Computed values

When Si: silicon with 2 Si removed, in charge state +1, structure 17d414 is calculated with PBEsol, the E − E$_{initial}$ is -1.22 eV.